First-principles data

PrGa6 (space group P4/nbm) / r2SCAN / average net Bader charge per Pr atom: 1.38 e / average net Bader charge per Ga atom: -0.23 e
ScTaNi2Sn2 (space group R3m) / r2SCAN / average net Bader charge per Sc atom: 1.54 e / average net Bader charge per Ta atom: 1.22 e / average net Bader charge per Ni atom: -1.10 e / average net Bader charge per Sn atom: -0.28 e
Ni(NH3)6(I3)2 (space group C2/c) / r2SCAN+U+rVV10 / average net Bader charge per Ni atom: 1.24 e / average net Bader charge per N atom: -1.14 e / average net Bader charge per H atom: 0.40 e / average net Bader charge per I atom: -0.26 e
BiGaAl2Se6 (space group C2/c) / r2SCAN+rVV10 / average net Bader charge per Bi atom: 1.16 e / average net Bader charge per Ga atom: 1.06 e / average net Bader charge per Al atom: 2.22 e / average net Bader charge per Se atom: -1.11 e
Sc4Rh2Pd3 (space group P-3m1) / r2SCAN / average net Bader charge per Sc atom: 1.57 e / average net Bader charge per Rh atom: -1.43 e / average net Bader charge per Pd atom: -1.14 e
NbW2MoS8 (space group Pmm2) / r2SCAN+rVV10 / average net Bader charge per Nb atom: 1.70 e / average net Bader charge per W atom: 1.47 e / average net Bader charge per Mo atom: 1.31 e / average net Bader charge per S atom: -0.74 e
LaPu2I6 (space group C2/m) / r2SCAN+rVV10 / average net Bader charge per La atom: 1.63 e / average net Bader charge per Pu atom: 1.24 e / average net Bader charge per I atom: -0.68 e
SrSO3 (space group Pnma) / r2SCAN / average net Bader charge per Sr atom: 1.69 e / average net Bader charge per S atom: 2.59 e / average net Bader charge per O atom: -1.43 e
BaLa2RuO7 (space group P21/c) / r2SCAN / average net Bader charge per Ba atom: 1.60 e / average net Bader charge per La atom: 2.17 e / average net Bader charge per Ru atom: 2.21 e / average net Bader charge per O atom: -1.16 e
C16H16ClNO2S2 (space group Pc) / r2SCAN+rVV10 / average net Bader charge per C atom: 0.18 e / average net Bader charge per H atom: 0.06 e / average net Bader charge per O atom: -1.20 e / average net Bader charge per N atom: -1.25 e / average net Bader charge per S atom: 0.06 e / average net Bader charge per Cl atom: -0.24 e
Mn6ZnP4 (space group P-6m2) / r2SCAN / average net Bader charge per Mn atom: 0.69 e / average net Bader charge per Zn atom: 0.56 e / average net Bader charge per P atom: -1.17 e
La3Zn2Ga4 (space group C2/m) / r2SCAN / average net Bader charge per La atom: 1.47 e / average net Bader charge per Zn atom: -0.46 e / average net Bader charge per Ga atom: -0.87 e
TlCr2HfO8 (space group P2/c) / r2SCAN+U / average net Bader charge per Tl atom: 0.90 e / average net Bader charge per Cr atom: 2.18 e / average net Bader charge per Hf atom: 2.76 e / average net Bader charge per O atom: -1.00 e
In6Sn5 (space group C2/m) / r2SCAN / average net Bader charge per In atom: 0.12 e / average net Bader charge per Sn atom: -0.15 e
BaGa2Al2 (space group I4/mmm) / r2SCAN / average net Bader charge per Ba atom: 1.17 e / average net Bader charge per Ga atom: -1.36 e / average net Bader charge per Al atom: 0.77 e
Nb2Co4Zn3 (space group C2/m) / r2SCAN / average net Bader charge per Nb atom: 1.01 e / average net Bader charge per Co atom: -0.45 e / average net Bader charge per Zn atom: -0.07 e